First-principles data

- Cs<sub>2</sub>Rb<sub>3</sub>AgSb<sub>2</sub> [No. 166]: r²SCAN+rVV10, harmonic top of the phonon spectrum by r2SCAN 197 cm⁻¹, most imaginary phonon (negative, or 0 if there is none) by r2SCAN 0 cm⁻¹, lowest optical phonon at Γ (negative if imaginary) by r2SCAN 11 cm⁻¹, mean frequency of Rb's vibrations by r2SCAN 65 cm⁻¹, mean force constant of Rb by r2SCAN 24 N/m
- aluminum phosphide [No. 136]: r2SCAN meta-GGA energy of formation -0.67 eV per atom [experiment: AlP (zinc blende, F-43m): formation enthalpy = -167 kJ/mol, or -0.865 eV/atom (298 K)]